Calculated properties

La2YCu3O8 [P4/mmm] was studied in DFT (r2SCAN), where its formation energy per atom equals -2.33 eV atom⁻¹.